DFT results

DFT-r2SCAN run on Pt4NbTa3Si4 in Pm, monoclinic finished: mean bond length at the Nb site for 13-fold coordination = 2.899 Å, mean bond length at the Ta site for 13-fold coordination = 2.896 Å